formula & space group & system & method & remark & result & observed \\
\hline
Rb2NaInF6 & Fm-3m, cubic & - & r2SCAN & - & lattice constant a 8.659 Å & a = 8.674 Å (cubic elpasolite) \\
PtAu5Ag4 & P4/mmm, tetragonal & (110) slab, thickness t = 8.1 Å & N12 & doubtful & density of states within about 0.2 eV of the Fermi level 0.383 states/eV per atom & - \\